{"formula": "InBa2SbO6", "sg": "Fm-3m, #225", "xc": "HSE06", "heat of formation [eV per atom]": -2.20}
{"formula": "TaW4 intermetallic", "sg": "I4/m, #87", "xc": "SG4", "heat of formation [eV per atom]": -0.08}
{"formula": "Mn5S2Te3", "sg": "R3m, #160", "xc": "PET-OMat-S (machine-learned potential)", "remark": "not the ground state", "heat of formation [eV per atom]": -0.21}
{"formula": "SiNbC2", "sg": "I41/amd, #141", "xc": "r²SCAN", "heat of formation [eV per atom]": 0.20}
{"formula": "L12 Au3Ni", "xc": "GGA-PBEsol", "heat of formation [eV per atom]": 0.08}
{"formula": "Ag2HgSiTe4", "sg": "I-42m, #121", "xc": "PET-OMat-S+D3(BJ) (machine-learned potential)", "heat of formation [eV per atom]": -0.03}
{"formula": "Rh3Mg2In intermetallic", "sg": "P-3m1, #164", "xc": "r²SCAN", "heat of formation [eV per atom]": -0.57}
{"formula": "Ti6In2N (titanium indium nitride)", "sg": "P-3m1, #164", "xc": "r²SCAN", "heat of formation [eV per atom]": -0.66}